DFT results

At the r²SCAN level, the (111) surface of ThOs2B2 (Fddd) (ending in Th over B) shows a vacuum work function of 3.14 eV. According to r²SCAN, the (001) face of Y₂Al₃Si₂ (C2/m) (terminated by half a plane of Al over Al and Y) has a vacuum work function of 4.41 eV. At the r²SCAN level, the (110) face of CrNiAs₂ (Pnnm) (terminated by 0.25 As (out of As) over As and 2 Cr) shows a vacuum work function of 4.48 eV. At the r²SCAN level, the (100) face of Ta₃S₅ (P1) (terminated by S over S, Ta and S) shows a vacuum work function of 4.99 eV. At the r²SCAN level, the (11-20) face of Ta₇Nb₂ (P-3m1) (terminated by Ta₇Nb₂ over Ta₇Nb₂) shows a vacuum work function of 4.78 eV. According to r²SCAN, the (101) surface of YCuSb2 (P4/nmm) (ending in Sb over CuSb) has a vacuum work function of 4.54 eV. According to r²SCAN, the (110) surface of IrVO5 (C2/c) (ending in half a plane of O over V, O, half a plane of O and O) has a vacuum work function of 7.89 eV. At the r2SCAN+rVV10 level, the (001) face of CaSbSe₂F (P4/nmm) (terminated by Se over Sb) shows a vacuum work function of 4.58 eV.